First-principles data

Task: estimate the r²SCAN result for a pair of substitutional molybdenum (replacing aluminum) and interstitial nitrogen atoms in aluminum (space group Fm-3m) (108-site supercell, 2.12 Å apart, sharing no host neighbours, N beside 3 Al).
Answer: shortest nitrogen-aluminum distance 1.82 Å

Task: estimate the ωB97M-V/C-PCM//B3LYP-D4 result for the wet-etch step in which aqueous F⁻ breaks the Si-O bond of the SiO2 cluster model Si(OSiH3)2Cl-OSiH3 (3 further explicit waters, etchant at 1 mol/L, associative path) (remark: this method missed its lab check; a lower path may exist).
Answer: effective activation Gibbs energy at 25 °C (maximum rise above the lowest preceding minimum, reactants included) 98.2 kJ/mol and log10 k (Eyring, per bond, k in s⁻¹, 25 °C, 1 M etchant) -4.4

Task: estimate the LC-ωPBE-D3(BJ)/SMD//B3LYP-D4 result for the aqueous oxidation of the Si-H bond of Si(GeH3)2(SiH3)-H (a cluster model of SiGe) by H2O2 (3 further explicit waters, etchant at 1 mol/L, an alternative to the lowest path found, one-step oxidation) (remark: this method missed its lab check).
Answer: effective activation Gibbs energy at 25 °C (maximum rise above the lowest preceding minimum, reactants included) 201.3 kJ/mol

Q: What does r2SCAN+rVV10 give for the etch step (*O)2SiF2 + H2O(g) → (*O)SiF2(OH) + *OH (H2O breaking the Si-O back bond; once the site has reacted with 1 HF) on α-cristobalite SiO2(101) surface with a coverage of 4.9 F/nm² (1.63 nm² cell) (remark: charges from the smooth valence density)?
A: The Bader charge Q_B (reacting Si, TS) is 3.27 e and the Bader charge Q_B (reacting H, TS) is 0.67 e.

Task: estimate the HSE06 on r2SCAN+rVV10 geometries result for an anatase TiO2 supercell of 8 formula units with 1 La and 1 V substituting for Ti (lowest arrangement found, stress-free, space group Cm) (remark: not checked against measurements; functionals give different space groups).
Answer: calculated band gap 3.47 eV

Q: What does transition-state theory on r2SCAN+rVV10 give for aniline adsorbed on (001)-oriented monoclinic HfO2 with an aminated surface of 3.8 NH2 bridges and 3.8 OH bridges per nm² (1.06 nm² cell) (remark: not checked against measurements; the slab has a lower form)?
A: The k_B T² d ln k_des/dT for molecular desorption at 250 °C is 0.89 eV, the base-10 logarithm of the Arrhenius A factor for non-dissociative desorption in s⁻¹ at 250 °C is 17.8, the log10 of the rate coefficient for molecular desorption in s⁻¹ at 150 °C is 7.1, the log10 of the rate coefficient for molecular desorption in s⁻¹ at 250 °C is 9.2, the log10 of the rate coefficient for molecular desorption in s⁻¹ at 350 °C is 10.6 and the log10 of the rate coefficient for molecular desorption in s⁻¹ at 450 °C is 11.5.

Q: What does PBE0-D3(BJ)//ωB97X-D3(BJ) give for the gas-phase ion-pair formation e⁻ + HfF4(PMe3) → HfF3(PMe3)⁺ + F⁻ + e⁻ (remark: not checked against measurements)?
A: The 0 K thermochemical threshold energy is 8.81 eV.

Q: What does r2SCAN+rVV10 give for the reaction SnH2* → Sn* + H2(g) (elimination from an adsorbed fragment; the group's H leaves with one of its own H atoms) bridging neighbouring atoms of two dimers in one row (Ge and Ge) on Ge monolayer on Si(001)-(2×1), bare except at the reaction site (2.36 nm² cell) (remark: the surface rearranged as it relaxed)?
A: The d(H–H) at the TS (bond formed) is 1.09 Å, the TS bond length of the shorter of the two Sn–H bonds that are cleaved is 1.90 Å, the TS bond length of the longer of the two Sn–H bonds that are cleaved is 2.03 Å and the lower bound on the imaginary frequency of the transition state is 1101 cm-1.

Q: What does r2SCAN+rVV10 give for free-standing pristine h-BN monolayer with one Ag adatom (remark: not checked against measurements)?
A: The E_b for penetration through the sheet, from the landing site is 8.79 eV.

Task: estimate the r²SCAN result for an O atom (bonded to 2 In and 1 Zn; 3.11 Å from the defect) at an O vacancy (charge +2; the missing O was bonded to 4 In; nearest metals In at 1.7 Å, In at 2.1 Å, In at 2.3 Å, In at 2.5 Å and Zn at 3.2 Å) in non-crystalline In–Ga–Zn oxide with [In]:[Ga]:[Zn] = 5:1:6 (remark: not checked against measurements; a learned potential made the glass; includes a lasting rearrangement of the glass; without the cell's charged background, about 0.2 eV higher per unit of positive charge; with the core hole its sign may differ).
Answer: O 1s binding energy shift in the initial-state approximation, relative to the O mean in the pristine film -0.04 eV and ΔE_B(O 1s, initial state) with respect to the same site in the defect-free cell 0.21 eV

Task: estimate the harmonic transition-state theory on r2SCAN+rVV10//rev-vdW-DF2 result for the surface reaction MoCl5(ads) + H(ads) → MoCl4(ads) + HCl(ads) on Si-terminated hexagonal MoSi2(10-11) (remark: the same calculation in rev-vdW-DF2 missed its lab check on barriers; the surface itself rearranges; the saddle is only one stage's, and another may be higher; DFT didn't follow the whole path).
Answer: log10(k_f/s⁻¹) at 200 °C, per site at unit coverages -2.0, log10(k_f/s⁻¹) at 300 °C, per site at unit coverages 0.9, log10(k_f/s⁻¹) at 400 °C, per site at unit coverages 2.9 and lg(k_rev/s⁻¹) at 300 °C, site-normalised, unit coverages 9.2

Q: What does GGA-PBEsol give for atomic chlorine adsorbed on the (100) surface of copper (space group Fm-3m) (unreconstructed, with the step along [011], on the vicinal (9 -1 1) surface with terraces 11.4 Å wide, one Cl per 7.6 Å of step, with Cl at the step, bonded to 2 Cu of the step's edge and 2 Cu of the terrace)?
A: The Δz above the unrelaxed step-edge atoms is 1.60 Å, the lateral position relative to the bulk-terminated step edge (lower-terrace side positive) is -1.15 Å and the shortest chlorine-copper distance is 2.37 Å.

Q: What does r²SCAN give for an In atom (bonded to 7 O; 3.22 Å from the defect) at interstitial H (charge -1; as H on metal; nearest metals In at 1.9 Å, In at 2.3 Å, In at 2.7 Å, In at 3.2 Å and Ga at 3.4 Å) in amorphous indium gallium oxide with an atomic In:Ga ratio of 1:1 (remark: such values missed their lab check, which had only other elements; a learned potential made the glass; usually not the lowest form at this charge)?
A: The QCC C_Q for In-115 is -190 MHz and the quadrupole asymmetry parameter η is 0.55.

Task: estimate the HSE06//r2SCAN+rVV10 result for the removal of one surface atom as ZnCl2(g) on hydroxylated wz-ZnO(0001) with a bridging OH density of 5.6 nm⁻², after 5.5 nm⁻² of the OH were replaced by Cl (1.08 nm² cell) (remark: not checked against measurements; an upper bound; the polar slab has an unscreened field).
Answer: energy cost of removal at the easiest site found, with any ligands abstracted from the surface 2.86 eV

Task: estimate the B2GP-PLYP-D3(BJ)//ωB97X-D3(BJ) result for the gas-phase dissociative electron attachment e⁻ + GaHBr → GaBr⁻ + H (remark: not checked against measurements).
Answer: 0 K thermochemical threshold energy 0.65 eV

Q: What does ωB97M-V//r2SCAN+rVV10 give for the reaction HfI* + F* + HI(g) → HfI2* + HF(g) at a top Hf atom (originally bonded to 6 F) on amorphous-state HfF4 (1.39 nm² cell) (remark: not checked against measurements; one site of one small amorphous model)?
A: The energy change on ligand uptake is 0.43 eV.

Q: What does harmonic transition-state theory on r2SCAN+rVV10//rev-vdW-DF2 give for CH2N* → CH2* + N* on Al/Rh-terminated RhAl(110) (remark: the same calculation in rev-vdW-DF2 missed its lab check on barriers)?
A: The 200 °C forward rate constant, log10(k/s⁻¹) is -10.2, the 300 °C forward rate constant, log10(k/s⁻¹) is -6.1, the 400 °C forward rate constant, log10(k/s⁻¹) is -3.1 and the lg(k_rev/s⁻¹) at 300 °C, site-normalised, unit coverages is 1.3.

Task: estimate the HSE06 on r2SCAN geometries result for an O atom (neighbours Ga at 1.84 Å (which has 4 O), Ga at 1.89 Å (4 O), In at 2.20 Å (5 O); 2.44 Å from the defect) at an O vacancy (charge +2; the missing O was bonded to 3 Ga; nearest metals Ga at 2.1 Å, Ga at 2.6 Å, Ga at 2.7 Å, Ga at 3.1 Å and Ga at 3.4 Å) in amorphous In-Ga oxide (In:Ga = 1:5) (remark: such values missed their lab check; a learned potential made the glass; includes a lasting rearrangement of the glass).
Answer: NQCC C_Q for ¹⁷O 6.41 MHz and quadrupole asymmetry parameter η 0.47

Q: What does GGA-PBEsol give for Mg-substituted m-phase Hf0.5Zr0.5O2 (P21/c) with a Mg cation fraction of 3.12% and a compensating O-vacancy fraction of 1.56% (clamped to the polar phase's (111) plane at 0% biaxial strain, in its own lowest orientation, one quasi-random Zr16Hf15MgO63 cell) (remark: not checked against measurements; the monoclinic phase is strongly distorted)?
A: The min(a_pc, b_pc, c_pc) is 5.067 Å, the second-longest pseudocubic lattice parameter is 5.170 Å and the longest pseudocubic lattice constant is 5.382 Å.

Task: estimate the ωB97M-V//ωB97X-D3(BJ) result for gas-phase negative ion formation via e⁻ + WOCl2 → WOCl + Cl⁻ (remark: not checked against measurements; a ground state's spin is unsure).
Answer: 0 K thermochemical threshold energy 1.10 eV

Task: estimate the HSE result for polar orthorhombic (Pca21) ZrO2 with uncompensated vacancies on 3.12% of the O sites (stress-free, Zr32O62 cell) (remark: not checked against measurements).
Answer: calculated band gap (counting any defect levels) 2.20 eV

Task: estimate the optB88-vdW//rev-vdW-DF2 result for the Ta(NH3)F*-to-Ta(NH2)(HF)* step on an ε-TaN(10-11) slab terminated by N atoms (remark: this method puts whole depositions too far uphill).
Answer: reaction energy E_rxn, non-interacting separate adsorbates 1.57 eV

Q: What does RPBE + Boltzmann transport with electron-phonon scattering give for CrB-type NbB (space group Cmcm) (axes c < a < b) (remark: the same calculation in r2SCAN missed its lab check on Hall coefficients for a constant mean free path)?
A: The ordinary low-field Hall coefficient R_H for B ∥ a at 295 K (negative for electrons) is -4.83 ×10⁻¹⁰ m³/C, the low-field Hall coefficient R_0 for H ∥ b at T = 295 K is -2.92 ×10⁻¹⁰ m³/C, the low-field ordinary Hall coeff. (295 K, B ∥ c, n-type negative) is -7.52 ×10⁻¹⁰ m³/C, the low-field ordinary Hall constant at 295 K, averaged over field directions (positive if hole-like) is -5.09 ×10⁻¹⁰ m³/C and the phonon-limited Hall mobility at 295 K from direction-averaged transport coefficients is 51 cm²/Vs.

Task: estimate the r²SCAN result for SrCu2Ga (space group R-3m) (r2SCAN structure).
Answer: Fermi velocity averaged over the Fermi surface 8.62 ×10⁵ m/s

Q: What does HSE06 on r2SCAN geometries give for a Ga atom (bonded to 4 O; 3.08 Å from the defect) at interstitial H (charge -1; as a hydroxyl; nearest metals Ga at 2.6 Å, In at 2.6 Å, Ga at 2.6 Å, In at 2.7 Å and Ga at 3.1 Å) in amorphous In-Ga-Zn oxide (In:Ga:Zn = 2:2:1) (remark: such values missed their lab check; a learned potential made the glass; it may ionize in a larger cell; metals trap two of the electrons, and in HSE06 such forms are almost never as stable as charge +1)?
A: The ⁷¹Ga quadrupolar coupling constant C_Q is -8.3 MHz.

Q: What does transition-state theory on optB88-vdW//r2SCAN+rVV10 give for the reaction MoCl5 → MoCl4* + Cl* at a full inhibitor layer of aniline (bound by aniline → C6H6N* + ½ H2; 4.5 per nm²), less one molecule per cell, on clean TiN(100) (1.78 nm² cell, gas at 10 Pa) (remark: not checked against measurements; from a constrained structure, not a true saddle; the adsorbed precursor is ionized, so this holds only at about one per cell; the top may be a constrained point on the way into the layer; with estimated vibrations)?
A: The Arrhenius activation energy for reaction from the adsorbed state (400 °C) is 0.25 eV and the log10 k_fwd (k_fwd in s⁻¹, adsorbed reactant) at 400 °C is 10.3.

Task: estimate the GGA-PBEsol result for Ru_5/MgO(100) (clean surface) (unreacted with the surface) (remark: the same calculation in r2SCAN+rVV10 missed its lab check; the flat form isn't level).
Answer: energy of the heaped or upright form less the flat-lying form -1.75 eV

Task: estimate the RPBE on r2SCAN+rVV10 geometries result for a short-circuited Ru(0001)/Hf0.5Zr0.5O2(111)/Ru(0001) capacitor with a polar Pca2_1 film (6 cation planes thick, ordered alloy, hcp Ru strained to fit the film, abrupt single-domain model, polarization counted from cubic fluorite, with 1/2 O added and 1/2 H added for each outermost cation at its top interface, polarized toward the top interface) (remark: not checked against measurements; the film became distorted at an interface).
Answer: top-interface CBO shift from the stoichiometric-interface value 0.56 eV

Task: estimate the HSE06 on r2SCAN geometries result for an In atom (neighbours O at 2.07, 2.13, 2.20, 2.24 and 2.29 Å; H at 1.96 Å; nearest metal Zn at 3.02 Å; 1.96 Å from the defect) at interstitial H (charge 0; as H on metal; nearest metals Zn at 1.8 Å, In at 2.0 Å, In at 2.7 Å, Zn at 2.9 Å and Zn at 3.6 Å) in non-crystalline In–Ga–Zn oxide with [In]:[Ga]:[Zn] = 5:1:3 (remark: a learned potential made the glass; the structure isn't a minimum in HSE06; this form is never the stable one in HSE06).
Answer: s-projected atomic spin population (PAW sphere) -0.004 electrons, p-projected spin density integrated over the atomic PAW sphere 0.008 electrons and n_d↑ − n_d↓ in the atom's PAW sphere 0.020 electrons

Task: estimate the ωB97M-V//ωB97X-D3(BJ) result for the gas-phase dissociation TeBr(NH2)⁻ → TeBr + NH2⁻ (remark: not checked against measurements).
Answer: dissociation energy (T = 0 K) 3.18 eV

Task: estimate the HSE06 on r2SCAN geometries result for an O atom (bonded to 3 In and 1 Ga at 1.95 to 2.27 Å) in amorphous In-Ga-Zn oxide (In:Ga:Zn = 3:1:2) (defect-free, quenched sample 7) (remark: such values missed their lab check; a learned potential made the glass).
Answer: NQCC C_Q for ¹⁷O 3.43 MHz

Task: estimate the r²SCAN result for a Ga atom (bonded to 5 O; 3.69 Å from the defect) at an O vacancy (charge +2; the missing O was bonded to 2 In and 2 Zn; nearest metals In at 2.0 Å, Zn at 2.4 Å, In at 2.7 Å, Zn at 2.8 Å and In at 3.4 Å) in non-crystalline In–Ga–Zn oxide with [In]:[Ga]:[Zn] = 4:1:1 (remark: such values missed their lab check; a learned potential made the glass; includes a lasting rearrangement of the glass).
Answer: ⁷¹Ga quadrupolar coupling constant C_Q 19.2 MHz and quadrupole asymmetry parameter η 0.63